Calculated properties

orthorhombic LiUFe4P4 (space group #65)
functional: GGA-PBEsol
speed of sound (longitudinal, polycrystalline): 6.486 km/s
transverse acoustic velocity v_T in polycrystalline form: 3.643 km/s
Debye characteristic temperature from elastic data: 517.4 K

tetragonal La5Ag4Cu (space group #123)
functional: r2SCAN+rVV10
V/N: 26 Å³ per atom

tetragonal HfTiIr2Co2Zn2 (space group #115), neutral Zn vacancy (site 1 of 2), simulation box of 32 atoms
functional: GGA-PBEsol
remark: doubtful: the average over energy may be far from the value at the Fermi level itself, and can even change the other way
density of states N(E) averaged over approximately E_F ± 0.4 eV: 0.475 states/eV per atom

orthorhombic Sc6Ag5Cu (space group #71), neutral Ag vacancy (next to 6 Ag and 8 Sc), 24-atom cell, μ_i = μ_i(pure element)
functional: SevenNet-0 (machine-learned potential)
defect formation energy: 1.1 eV

orthorhombic Pb4Sn2S3Se3 (space group #25), neutral Se vacancy (site 2 of 3), simulation box of 24 atoms
functional: PBE0
remark: doubtful: the k-mesh, or the interpolation on it, may be too coarse
theoretical maximum gap around the Fermi energy: 0.765 eV
theoretical E_LUMO − E_HOMO: 0.765 eV

orthorhombic Sc6Ir5Pt (space group #65), (010) slab, 19.9-Å-thick slab
functional: mBEEF
work function: 4.1 eV

CaLaPd4Ga2, (11-20)-oriented slab, thickness ~9 Å, Ba replacing the outermost Ca atoms
functional: HSE
remark: doubtful: this k-mesh is coarse for a metal
work function: 3.0 eV

hexagonal CaYNi2As2 (space group #194), neutral antisite Y on the Ca sublattice, simulation box of 36 atoms
functional: GGA-PBEsol
density of states N(E) averaged over approximately E_F ± 0.4 eV: 0.535 states/eV per atom

tetragonal PrZnSbO (space group #129)
functional: BLYP+U
max. atomic spin moment m_s: 1.912 μ_B

triclinic CuZn2P2O8 (space group #2), (001) slab, 18.4-Å-thick slab
functional: GGA-PBEsol
max. atomic spin moment m_s: 0.624 μ_B

CrIr4Ru (space group Amm2)
functional: MACE-MPA-0 (machine-learned potential)
transverse acoustic velocity v_T in polycrystalline form: 3.225 km/s
Debye characteristic temperature from elastic data: 444.0 K

tetragonal Cu2PS4 (space group #121)
functional: r²SCAN
V/N: 19 Å³ per atom